First-principles data

## 4H-SiC, complex of the carbon self-interstitial and nitrogen in an interstitial position, 4H polytype, charge +1, Cs symmetry, local vibrational mode: the 2nd highest of 5
HSE06 at r2SCAN's lattice results
harm. freq.: 1418 cm⁻¹